Simulation summary

Crystal	Case	Method	Remark	Energy of the initial state relative to the neutral dangling bond alone, H2 in the gas and an electron at the conduction edge of In0.5Ga0.5As [eV]	Energy of the transition state relative to the neutral dangling bond alone, H2 in the gas and an electron at the conduction edge of In0.5Ga0.5As [eV]
dangling bond on an As atom bonded to one Al, one Ga and one In, near the interface of Al$_2$O$_3$ with As-terminated In$_{0.5}$Ga$_{0.5}$As(001)	1.1 Å into the In0.5Ga0.5As from interface 1, the upper As-terminated (001) face of In0.5Ga0.5As against Al2O3, total charge -1, reaction: As-H + H in a bond of the channel → bare As + H2	HISS	one path at one site in one model; the bonds that change differ from those named; the H2 is bound to the site; not checked against measurements	-0.82	0.38